Computed values

Formula & Symmetry & System & Theory & Result \\
\hline
Sr2HgUO6 & R-3m & temperature: 300 & Boltzmann equation in PET-OMat, on a structure that the potential relaxed and DFT didn't & directionally averaged lattice contribution to the thermal conductivity at room temperature (MLFF + BTE) 4.21 W m⁻¹ K⁻¹; average isotopically pure lattice thermal conductivity at room temperature (BTE, machine-learning potential) 4.22 W m⁻¹ K⁻¹; average phonon linewidth-to-frequency ratio at room temperature from the Boltzmann transport equation with a machine-learned interatomic potential 2.8 %; ratio of coherences' conductivity κC to total lattice thermal conductivity at room temperature (Boltzmann equation, machine-learned force field) 6 %; relative weight of the four-phonon channel in the scattering of phonons that carry heat, from MLIP-based Boltzmann transport at room temperature 5 %; phonon mean free path at 50% cumulative lattice thermal conductivity at room temperature (BTE, machine-learning potential) 28.9 nm \\
Ba2SmBiO6 & P21/c & temperature: 300 & Boltzmann equation in PET-OMat, on a structure that the potential relaxed and DFT didn't & directionally averaged lattice contribution to the thermal conductivity at room temperature (MLFF + BTE) 1.66 W m⁻¹ K⁻¹; phonon thermal conductivity in the direction of highest conductivity at room temperature from Boltzmann transport calculations with an ML potential 1.84 W m⁻¹ K⁻¹; lowest principal lattice thermal conductivity (LTC) at room temperature from a phonon BTE calculation with a machine learning potential (MLP) 1.36 W m⁻¹ K⁻¹; max-to-min anisotropy ratio of the phonon thermal conductivity at room temperature from BTE calculations with a machine-learned force field 1.36; average isotopically pure lattice thermal conductivity at room temperature (BTE, machine-learning potential) 1.66 W m⁻¹ K⁻¹; average phonon linewidth-to-frequency ratio at room temperature from the Boltzmann transport equation with a machine-learned interatomic potential 4.0 % \\
SrUO4 & Cmmm & temperature: 300 & Boltzmann equation in PET-OMat, on a structure that the potential relaxed and DFT didn't & directionally averaged lattice contribution to the thermal conductivity at room temperature (MLFF + BTE) 8.47 W m⁻¹ K⁻¹; phonon thermal conductivity in the direction of highest conductivity at room temperature from Boltzmann transport calculations with an ML potential 14.31 W m⁻¹ K⁻¹; lowest principal lattice thermal conductivity (LTC) at room temperature from a phonon BTE calculation with a machine learning potential (MLP) 4.33 W m⁻¹ K⁻¹; max-to-min anisotropy ratio of the phonon thermal conductivity at room temperature from BTE calculations with a machine-learned force field 3.30; average isotopically pure lattice thermal conductivity at room temperature (BTE, machine-learning potential) 8.48 W m⁻¹ K⁻¹; average phonon linewidth-to-frequency ratio at room temperature from the Boltzmann transport equation with a machine-learned interatomic potential 2.5 % \\
perovskite LaLuO3 & - & temperature: 300 & Boltzmann equation in PET-MAD, on a structure that the potential relaxed and DFT didn't & directionally averaged lattice contribution to the thermal conductivity at room temperature (MLFF + BTE) 2.98 W m⁻¹ K⁻¹; phonon thermal conductivity in the direction of highest conductivity at room temperature from Boltzmann transport calculations with an ML potential 3.40 W m⁻¹ K⁻¹; lowest principal lattice thermal conductivity (LTC) at room temperature from a phonon BTE calculation with a machine learning potential (MLP) 2.57 W m⁻¹ K⁻¹; max-to-min anisotropy ratio of the phonon thermal conductivity at room temperature from BTE calculations with a machine-learned force field 1.32; average isotopically pure lattice thermal conductivity at room temperature (BTE, machine-learning potential) 2.99 W m⁻¹ K⁻¹; average phonon linewidth-to-frequency ratio at room temperature from the Boltzmann transport equation with a machine-learned interatomic potential 4.0 % \\
BaHfN2 & P4/nmm & temperature: 300 & Boltzmann equation in PET-MAD, on a structure that the potential relaxed and DFT didn't & directionally averaged lattice contribution to the thermal conductivity at room temperature (MLFF + BTE) 7.90 W m⁻¹ K⁻¹; phonon thermal conductivity in the direction of highest conductivity at room temperature from Boltzmann transport calculations with an ML potential 9.22 W m⁻¹ K⁻¹; lowest principal lattice thermal conductivity (LTC) at room temperature from a phonon BTE calculation with a machine learning potential (MLP) 5.25 W m⁻¹ K⁻¹; max-to-min anisotropy ratio of the phonon thermal conductivity at room temperature from BTE calculations with a machine-learned force field 1.75; average isotopically pure lattice thermal conductivity at room temperature (BTE, machine-learning potential) 7.93 W m⁻¹ K⁻¹; average phonon linewidth-to-frequency ratio at room temperature from the Boltzmann transport equation with a machine-learned interatomic potential 1.3 % \\
RbGaBr2F2 & P4/mmm & temperature: 300 & Boltzmann equation in PET-MAD, on a structure that the potential relaxed and DFT didn't & directionally averaged lattice contribution to the thermal conductivity at room temperature (MLFF + BTE) 3.22 W m⁻¹ K⁻¹; phonon thermal conductivity in the direction of highest conductivity at room temperature from Boltzmann transport calculations with an ML potential 3.83 W m⁻¹ K⁻¹; lowest principal lattice thermal conductivity (LTC) at room temperature from a phonon BTE calculation with a machine learning potential (MLP) 1.99 W m⁻¹ K⁻¹; max-to-min anisotropy ratio of the phonon thermal conductivity at room temperature from BTE calculations with a machine-learned force field 1.92; average isotopically pure lattice thermal conductivity at room temperature (BTE, machine-learning potential) 3.24 W m⁻¹ K⁻¹; average phonon linewidth-to-frequency ratio at room temperature from the Boltzmann transport equation with a machine-learned interatomic potential 3.3 % \\
Na2MgGeO4 & Pmn21 & temperature: 300 & Boltzmann equation in PET-MAD, on a structure that the potential relaxed and DFT didn't & directionally averaged lattice contribution to the thermal conductivity at room temperature (MLFF + BTE) 10.21 W m⁻¹ K⁻¹; phonon thermal conductivity in the direction of highest conductivity at room temperature from Boltzmann transport calculations with an ML potential 14.47 W m⁻¹ K⁻¹; lowest principal lattice thermal conductivity (LTC) at room temperature from a phonon BTE calculation with a machine learning potential (MLP) 5.72 W m⁻¹ K⁻¹; max-to-min anisotropy ratio of the phonon thermal conductivity at room temperature from BTE calculations with a machine-learned force field 2.53; average isotopically pure lattice thermal conductivity at room temperature (BTE, machine-learning potential) 10.31 W m⁻¹ K⁻¹; average phonon linewidth-to-frequency ratio at room temperature from the Boltzmann transport equation with a machine-learned interatomic potential 1.5 % \\
Be3WN4 & P-43m & temperature: 300 & Boltzmann equation in PET-MAD, on a structure that the potential relaxed and DFT didn't & directionally averaged lattice contribution to the thermal conductivity at room temperature (MLFF + BTE) 57.96 W m⁻¹ K⁻¹; phonon thermal conductivity in the direction of highest conductivity at room temperature from Boltzmann transport calculations with an ML potential 57.96 W m⁻¹ K⁻¹; lowest principal lattice thermal conductivity (LTC) at room temperature from a phonon BTE calculation with a machine learning potential (MLP) 57.96 W m⁻¹ K⁻¹; max-to-min anisotropy ratio of the phonon thermal conductivity at room temperature from BTE calculations with a machine-learned force field 1.00; average isotopically pure lattice thermal conductivity at room temperature (BTE, machine-learning potential) 59.98 W m⁻¹ K⁻¹; average phonon linewidth-to-frequency ratio at room temperature from the Boltzmann transport equation with a machine-learned interatomic potential 0.4 % \\
ordered AlSb0.4As0.6 & I-4m2 & temperature: 300 & Boltzmann equation in PET-MAD (on a structure that the potential relaxed and DFT didn't) & directionally averaged lattice contribution to the thermal conductivity at room temperature (MLFF + BTE) 31.70 W m⁻¹ K⁻¹; phonon thermal conductivity in the direction of highest conductivity at room temperature from Boltzmann transport calculations with an ML potential 37.00 W m⁻¹ K⁻¹; lowest principal lattice thermal conductivity (LTC) at room temperature from a phonon BTE calculation with a machine learning potential (MLP) 21.1 W m⁻¹ K⁻¹; max-to-min anisotropy ratio of the phonon thermal conductivity at room temperature from BTE calculations with a machine-learned force field 1.76; average isotopically pure lattice thermal conductivity at room temperature (BTE, machine-learning potential) 32.10 W m⁻¹ K⁻¹; average phonon linewidth-to-frequency ratio at room temperature from the Boltzmann transport equation with a machine-learned interatomic potential 0.3 % \\
Tl6UO12 & R-3 & temperature: 300 & Boltzmann equation in PET-OMat, on a structure that the potential relaxed and DFT didn't & directionally averaged lattice contribution to the thermal conductivity at room temperature (MLFF + BTE) 1.71 W m⁻¹ K⁻¹; phonon thermal conductivity in the direction of highest conductivity at room temperature from Boltzmann transport calculations with an ML potential 2.06 W m⁻¹ K⁻¹; lowest principal lattice thermal conductivity (LTC) at room temperature from a phonon BTE calculation with a machine learning potential (MLP) 1.54 W m⁻¹ K⁻¹; max-to-min anisotropy ratio of the phonon thermal conductivity at room temperature from BTE calculations with a machine-learned force field 1.33; average isotopically pure lattice thermal conductivity at room temperature (BTE, machine-learning potential) 1.72 W m⁻¹ K⁻¹; average phonon linewidth-to-frequency ratio at room temperature from the Boltzmann transport equation with a machine-learned interatomic potential 6.3 % \\
Ac6MoO12 & R-3 & temperature: 300 & Boltzmann equation in PET-MAD, on a structure that the potential relaxed and DFT didn't & directionally averaged lattice contribution to the thermal conductivity at room temperature (MLFF + BTE) 3.14 W m⁻¹ K⁻¹; phonon thermal conductivity in the direction of highest conductivity at room temperature from Boltzmann transport calculations with an ML potential 3.65 W m⁻¹ K⁻¹; lowest principal lattice thermal conductivity (LTC) at room temperature from a phonon BTE calculation with a machine learning potential (MLP) 2.88 W m⁻¹ K⁻¹; max-to-min anisotropy ratio of the phonon thermal conductivity at room temperature from BTE calculations with a machine-learned force field 1.27; average isotopically pure lattice thermal conductivity at room temperature (BTE, machine-learning potential) 3.14 W m⁻¹ K⁻¹; average phonon linewidth-to-frequency ratio at room temperature from the Boltzmann transport equation with a machine-learned interatomic potential 3.7 % \\
La4OsBr4 & C2/c & temperature: 300 & Boltzmann equation in PET-MAD, on a structure that the potential relaxed and DFT didn't & directionally averaged lattice contribution to the thermal conductivity at room temperature (MLFF + BTE) 0.57 W m⁻¹ K⁻¹; phonon thermal conductivity in the direction of highest conductivity at room temperature from Boltzmann transport calculations with an ML potential 0.75 W m⁻¹ K⁻¹; lowest principal lattice thermal conductivity (LTC) at room temperature from a phonon BTE calculation with a machine learning potential (MLP) 0.47 W m⁻¹ K⁻¹; max-to-min anisotropy ratio of the phonon thermal conductivity at room temperature from BTE calculations with a machine-learned force field 1.59; average isotopically pure lattice thermal conductivity at room temperature (BTE, machine-learning potential) 0.57 W m⁻¹ K⁻¹; average phonon linewidth-to-frequency ratio at room temperature from the Boltzmann transport equation with a machine-learned interatomic potential 4.3 % \\